r2SCANh predicts that monoclinic Li2WO3(TeO3) (P21/c) has a calculated minimum direct band gap of 4.84 eV.